crystal & system & theory & remark & result \\
\hline
Ni at the Σ11 (113) symmetric tilt boundary about [11̄0] in fcc Rh & Rh-site substitution, solute areal density 2.78 nm⁻² & DFT (r2SCAN) & the functionals differ on the solute's moment & magnetic moment of the Ni solute 0.80 μB \\
V_O–H complex near the a-Al₂O₃/bixbyite In₂O₃(001) interface & in bixbyite In₂O₃, 4.7 Å from interface 1 & TASK & one site in one model; a metastable level in HSE06; the passivant doesn't stay bonded at the defect; its depth differs with its charge; the same calculation in HSE06 missed its lab check & transition level above valence band of bixbyite In2O3 (+3/+2) 2.31 eV \\
gaseous BMe2(NMe2) & name: (dimethylamino)dimethylborane & B2GP-PLYP-D3(BJ)//ωB97X-D3(BJ) & - & vertical ionization energy 9.00 eV \\
the gas-phase dissociative electron attachment e⁻ + HfH2F2 → HfHF2 + H⁻ & - & ωB97M-V//ωB97X-D3(BJ) & not checked against measurements & thermochemical threshold energy at 0 K 2.70 eV \\
the gas-phase dissociative electron attachment e⁻ + B(OMe)3 → B(OMe)2 + OCH3⁻ & - & CCSD(T)//ωB97X-D3(BJ) & not checked against measurements & thermochemical threshold energy at 0 K 4.29 eV \\
gas-phase dissociation PH(tBu)⁻ → PH⁻ + tBu & - & ωB97M-V//ωB97X-D3(BJ) & not checked against measurements & dissociation energy at 0 K 2.69 eV \\
SiHCl* → SiH* + Cl* on Si-terminated TiSi(210) (b < c < a) & - & harmonic transition-state theory on optB88-vdW//rev-vdW-DF2 & the same calculation in rev-vdW-DF2 missed its lab check on barriers & log10 of the forward rate constant in s⁻¹ (200 °C) 12.0; log10 of the forward rate constant in s⁻¹ (300 °C) 12.1; log10 of the forward rate constant in s⁻¹ (400 °C) 12.2; log10 of the backward rate constant in s⁻¹ (300 °C, per site at unit coverages) 11.4 \\
In-Ga-Zn oxide (amorphous, 10:1:1 metal atomic ratio) & In atom (bonded to 5 O; 3.32 Å from the defect) at interstitial H (charge -1; as H on metal; nearest metals In at 1.9 Å, In at 1.9 Å, In at 2.4 Å, Zn at 2.7 Å and In at 3.0 Å) & HSE06 on r²SCAN geometries & such values missed their lab check, which had only other elements; a learned potential made the glass; usually not the lowest form at this charge & quadrupole coupling C_Q of ¹¹⁵In 204 MHz \\
amorphous Zn2SiO4 & reaction Si-O + H2O → Si-OH + H-O of one molecule with one Si-O bond, at one 1.65 Å bond picked as typical, with the attacked Si bonded to 4 O, and the leaving O to 1 Si and 2 Zn at angles of 117° and 134° to the bond & rev-vdW-DF2 on r²SCAN+rVV10 geometries & not checked against measurements; a learned potential made the glass; other bonds change too; the search is unsure in glasses with a metal & energy of the molecule beside the bond before it reacts (relative to the free gas and the empty glass) -0.37 eV \\
gaseous Rh(EtCp)2⁻ & triplet, anion of: bis(ethylcyclopentadienyl)rhodium & r²SCAN-D4//ωB97X-D3(BJ) & a ground state's spin is unsure & electronic energy of the singlet relative to the triplet 0.02 eV \\
formation of the NH₃⁺/InCl₂⁻ ion pair in electron collisions with free InCl₂(NH₃) molecules & - & PBE0-D3(BJ)//ωB97X-D3(BJ) & not checked against measurements & thermochemical threshold energy at 0 K 7.68 eV \\
clean Ru(0001) & band of the antisymmetric C-H stretch of CH3 bonded to N (the lower in wavenumber of 2 such; 4 modes per cell) at the reacting site after the step Hf(NMe2)4 → Hf(NMe2)3* + NMe2*, cell area 1.0 nm² & DFT (PBEsol) & not checked against measurements; the product may have lower forms & infrared intensity (per cell, field normal to the surface) 50 km/mol \\